Compound & Space group & Case & Functional & Remark & Result \\
\hline
O diffusing along a symmetric Σ5 (310)[001] tilt boundary in BCC niobium & - & - & DFT-r2SCAN & this method missed its lab check & ΔE$_{seg}$ (reference: most stable solute site in bulk Nb, negative = segregation favored) -0.10 eV \\
WC & P-6m2 & bound Ar–vacancy pair, with the vacancy on the W site, & DFT-r2SCAN & not checked against measurements; the small cell strains the interstitial, raising its energy & log₁₀(N$_{vac}$/N$_{host}$) for a trapped Ar fraction of 0.5 at T = 100 °C -121.9; log₁₀(N$_{vac}$/N$_{host}$) for a trapped Ar fraction of 0.5 at T = 400 °C -67.6; log₁₀(N$_{vac}$/N$_{host}$) for a trapped Ar fraction of 0.5 at T = 800 °C -42.4 \\
initially clean Au(111) after adsorption of 4.6 F atoms per nm² & - & reaction 1/2 F2(g) → F(surface), 0.87 nm² surface cell & r2SCAN+rVV10 & this method missed its lab check & mean differential reaction energy over the range from zero to this coverage -1.96 eV; mean reaction energy between 3.4 nm⁻² and this coverage -1.89 eV \\
OH adsorbed on Mo(321) precovered with 1.2 PhEt per nm² & - & 1.67 nm² cell, PhEt: ethylbenzene & rev-vdW-DF2 & - & q$_{ads}$ (Bader) -0.63 e; change in surface work function after adsorption -0.09 eV; highest unscaled harmonic adsorbate frequency ω$_{max}$ 3632 1/cm \\
amorphous phase of In-Ga-Zn-O with 1:4:1 cation stoichiometry & - & Ga atom (bonded to 4 O; 3.72 Å from the defect) at an O vacancy holding one H (charge -1; as H on metal; the missing O was bonded to 1 In and 2 Ga; nearest metals In at 1.8 Å, Ga at 1.8 Å, Ga at 2.4 Å, Ga at 3.2 Å and Ga at 3.3 Å) & LAK on r2SCAN geometries & such values missed their lab check; a learned potential made the glass; metals trap two of the electrons, and in HSE06 such forms are almost never as stable as charge +1 & ⁷¹Ga C_Q 18.0 MHz \\
bare 4H-SiC(11-20) & - & O atom (bonded to C, and to Si of the surface) of intact adsorbed acetic acid, coverage 0.93 per nm² & HSE06 ΔSCF on r2SCAN+rVV10 geometries & not checked against measurements; at best metastable, as a reacted form is lower & ΔBE(O 1s) vs. O bonded to C in AcOH(g) -1.46 eV \\
aqueous [Pb(C$_5$H$_7$O$_2$)(OH)] complex & - & distorted trigonal pyramidal, singlet, ligand bound by 2 carbonyl O; ligand, in any protonation state: acetylacetonate & B3LYP-D4/C-PCM with no outer waters & - & highest vibrational wavenumber in the harmonic approximation 3782 1/cm \\
α-Al2O3 & R-3c & C on Al's site next to a vacancy of Al, in its lowest form at each charge & DD-r2SCAN & the spin is unsure; not checked against measurements & (0/-) defect level above the top of the valence band 2.47 eV; pressure coefficient of the energy separation from the VBM up to the (0/-1) level 2 meV/GPa; d[E$_C$ − ε(0/-1)]/dP 48 meV/GPa \\
dangling bond on a Si atom bound to one other Si and two O atoms in the vicinity of the SiO$_2$ interface on (110) Si$_{0.75}$Ge$_{0.25}$ pseudomorphic to Si & - & 1.4 Å into the amorphous SiO2 from interface 1, total charge -1, reaction: Si-H → H in one of that atom's back bonds & DFT-HSE06 & one path at one site in one model; the bonds that change differ from those named; the reactants have a lower arrangement; this method missed its lab check & energy of the initial state relative to the neutral passivated site alone and an electron at the conduction edge of Si0.75Ge0.25 2.61 eV \\
VSi$_2$ & P6$_2$22 & bound B–vacancy pair, with the vacancy on the Si site,, B with 5 Si and 5 V neighbors & RPBE on rescaled r2SCAN geometries & not checked against measurements & E$_b$ of interstitial B to the vacancy (no ZPE, E$_b$ > 0 for attraction) 2.11 eV; B–vacancy binding energy (relative to interstitial B, positive for attraction, with r2SCAN ZPE correction) 2.18 eV \\
a-GaZnO (Ga:Zn = 1:5) & - & O atom (neighbours Ga at 1.83 Å (which has 4 O), Zn at 1.99 Å (4 O), Zn at 2.02 Å (4 O), Zn at 2.27 Å (5 O)), quenched structure 6, no defects, broadening of 1 eV, energy axis shifted so the ZnO peak matches experiment & LAK with a full core hole on r2SCAN geometries & such values missed their lab check; a learned potential made the glass & oxygen K-edge XAS onset (0.25 Mb cross-section threshold) 531.68 eV; centre of gravity of the oxygen K-edge X-ray absorption spectrum over 528–548 eV 538.54 eV; O K-edge absorption peak energy (single peak) 537.3 eV \\
amorphous In$_2$O$_3$ & - & O atom (bonded to 4 In; 2.62 Å from the defect) at an O vacancy holding one H (charge +1; as H on metal; the missing O was bonded to 4 In; nearest metals In at 2.3 Å, In at 2.4 Å, In at 2.5 Å, In at 2.5 Å and In at 3.0 Å) & HSE06 on r2SCAN geometries & such values missed their lab check; a learned potential made the glass & oxygen-17 quadrupolar coupling C_Q 2.55 MHz \\
quartz (SiO$_2$) & P3$_2$21 & S-on-O substitution paired with a N-on-O substitution, minimum-energy configuration at every charge state & DFT-HSE06 & the supercell may bias an open shell's anisotropy; not checked against measurements & ΔE$_f$ (q = 0) at a hydrostatic volume change ΔV/V$_0$ = -1.5% 62 meV; ΔE$_f$ (q = 0) at a hydrostatic volume change ΔV/V$_0$ = +1.5% -58 meV; formation enthalpy change of the defect in charge state 0 with -2% equibiaxial strain in the (001) plane 190 meV; formation enthalpy change of the defect in charge state 0 with +2% equibiaxial strain in the (001) plane -169 meV; change in defect formation energy at -1% strain under uniaxial stress along [100] for charge state 0, most favorable orientation 33 meV; change in defect formation energy at +1% strain under uniaxial stress along [100] for charge state 0, most favorable orientation -56 meV \\
an N vacancy near the interface of SiO2 on Si3N4 (model 2) & - & 6.3 Å into the amorphous Si3N4 from interface 2, at a site bonded to 3 Si & TASK & one site in one model; the glass itself may hold the carrier; its rebonding leaves an atom further out short of a bond; the same calculation in HSE06 missed its lab check & thermodynamic charge-state transition energy (+3/+2) measured from the valence band top of amorphous Si$_3$N$_4$ 0.16 eV \\
clean (100)-oriented TiN surface & - & C atom (bonded to H and 2 C; one of 3 alike) of intact adsorbed benzaldehyde, surface coverage 0.86 nm⁻² & PBEsol ΔSCF on r2SCAN+rVV10 geometries & not checked against measurements & core-level C 1s binding-energy shift (relative to C bonded to H and 2 C in gaseous benzaldehyde, a mean over 3 such atoms, after adding the adsorbate-free surface's work function) -3.24 eV \\
amorphous phase of In-Ga-Zn-O with 1:1:2 cation stoichiometry & - & 11 O atoms (those within 4 Å of the defect) at interstitial H (charge -1; as H on metal; nearest metals Ga at 1.6 Å, In at 2.2 Å, Zn at 2.6 Å, Zn at 2.7 Å and Ga at 3.6 Å) & DFT-r2SCAN & not checked against measurements; a learned potential made the glass; usually not the lowest form at this charge; includes a lasting rearrangement of the glass; without the cell's charged background, about 0.2 eV higher per unit of positive charge & initial-state contribution to the mean oxygen 1s binding-energy shift from the same atoms in the absence of the defect -0.13 eV \\
the reaction RhF6* + H* → RhF5* + HF* on Si-terminated MnP-type RhSi(011) (axes b < a < c) precovered with 12.6 H per nm² & - & 1.58 nm² cell & harmonic transition-state theory on rev-vdW-DF2 & this method missed its lab check on clean surfaces' barriers; it may split as it lands; the layer rearranges into a higher form than its reference, and a lower one may exist; only an estimate, as no saddle converged; may be too fast, as any rise to the separated fragments isn't counted & log10(k$_f$/s⁻¹) at 200 °C, per site at unit coverages -0.9; log10(k$_f$/s⁻¹) at 300 °C, per site at unit coverages 1.7; log10(k$_f$/s⁻¹) at 400 °C, per site at unit coverages 3.4 \\
Si dangling bond backed by two C and one N near the nitrided SiO$_2$/4H-SiC(11-20) interface & - & 0.6 Å into the 4H-SiC from interface 1, total charge 0, reaction: Si-H + NH3 → Si-NH2 + H2 & r2SCAN + harmonic transition-state theory & one path at one site in one model; the bonds that change differ from those named; only H's modes are counted, with one too many at the saddle; no tunnelling; not checked against measurements & deuterium kinetic isotope effect (k$_H$/k$_D$) on the forward rate constant at 125 °C 1.1; deuterium kinetic isotope effect (k$_H$/k$_D$) on the forward rate constant at 400 °C 1.0; reverse H/D kinetic isotope effect at 125 °C 0.4; reverse H/D kinetic isotope effect at 400 °C 0.8 \\
m-ZrO$_2$ & - & vacancy on the O sublattice paired with a Ta-on-Zr substitution, minimum-energy configuration at every charge state & DFT-HSE06 & the supercell may bias an open shell's anisotropy; not checked against measurements & defect level E(0/-1) − E$_v$, hydrostatic strain with ΔV/V₀ = -1.5% 4.919 eV; defect level E(0/-1) − E$_v$, hydrostatic strain with ΔV/V₀ = +1.5% 4.913 eV; ε(0/-1) − E$_{VBM}$ at -2% biaxial (001) strain 5.113 eV; ε(0/-1) − E$_{VBM}$ at +2% biaxial (001) strain 4.776 eV; Fermi level above E$_V$ at which the stable charge state changes between 0 and -1, at -1% strain under uniaxial stress along [100] 4.940 eV; Fermi level above E$_V$ at which the stable charge state changes between 0 and -1, at +1% strain under uniaxial stress along [100] 4.874 eV \\
gaseous WHEt5 & - & name: pentaethylhydridotungsten & binary-encounter-Bethe (BEB) theory on G0W0 levels//ωB97X-D3(BJ) & not checked against measurements & k$_{ion}$ (Maxwellian electrons, k$_{BT}$ = 2 eV) 1.3e-15 m³/s; k$_{ion}$ (Maxwellian electrons, k$_{BT}$ = 3 eV) 9.9e-15 m³/s; k$_{ion}$ (Maxwellian electrons, k$_{BT}$ = 5 eV) 6e-14 m³/s; k$_{ion}$ (Maxwellian electrons, k$_{BT}$ = 10 eV) 2.9e-13 m³/s \\
Al8SbAs7 & F-43m & Rh on Al's site, an ordered alloy, on the 16e site with 3 As + 1 Sb neighbours at a mean 2.49 Å, in the growth that favours it most, with chemical potentials relative to the elements of -1.79 eV for Rh and -0.54 eV for Al & r2SCAN with HSE06 band edges & not checked against measurements & formation energy in the +2 charge state with the Fermi level at the valence band maximum 2.56 eV; formation energy in the +1 charge state with the Fermi level at the valence band maximum 2.72 eV; formation energy in the 0 charge state with the Fermi level at the valence band maximum 3.37 eV; formation energy in the -1 charge state with the Fermi level at the valence band maximum 4.61 eV; formation energy in the -2 charge state with the Fermi level at the valence band maximum 6.54 eV; formation energy in the -3 charge state with the Fermi level at the valence band maximum 8.74 eV \\
amorphous phase of In-Ga-Zn-O with 2:3:1 cation stoichiometry & - & H atom (neighbours Ga at 1.67 Å (which has 4 O), In at 1.88 Å (4 O); nearest O at 2.36 and 2.43 Å) at interstitial H (charge -1; as H on metal; nearest metals Ga at 1.7 Å, In at 1.9 Å, Ga at 2.8 Å, Ga at 3.0 Å and Ga at 3.0 Å) & HSE06 on r2SCAN geometries & such values missed their lab check, which had only other elements; a learned potential made the glass; usually not the lowest form at this charge & ²H QCC (C_Q) 0.072 MHz; EFG asymmetry parameter η 0.32 \\
the aqueous cleavage of the Si-O bond of Si(OSiH3)2F-OSiH3 (a cluster model of SiO2) by water & - & 3 further explicit waters, in pure water, associative path & r2SCAN-D4/SMD//B3LYP-D4 & this method missed its lab check & ΔG(INT4) vs. separated reactants (adduct, 25 °C) 48.1 kJ mol⁻¹ \\
TiAlN$_2$ & I4$_1$/amd & bound I–vacancy pair, with the vacancy on the Ti site,, I next to 6 N and 3 Ti, one Al atom moved from its own site to a site of Ti, including the vacancy's formation, I taken from I2 gas, removed Ti referred to the pure element & DFT-r2SCAN & not checked against measurements & solution energy without ZPE correction 12.66 eV; solution energy E$_{sol}$ including zero-point energy 12.70 eV \\